{"formula": "InGaZnO₄ (amorphous, quench rate = 3 K/ps)", "case": "Zn atom (bonded to 4 O; 2.71 Å from the defect) at interstitial H (charge +1; as a hydroxyl; nearest metals Ga at 2.4 Å, In at 2.6 Å, Zn at 2.7 Å, Zn at 2.7 Å and Ga at 2.9 Å)", "xc": "HSE06 on r²SCAN geometries", "remark": "such values missed their lab check; a learned potential made the glass", "⁶⁷Zn NQCC (C_Q) [MHz]": 16.5}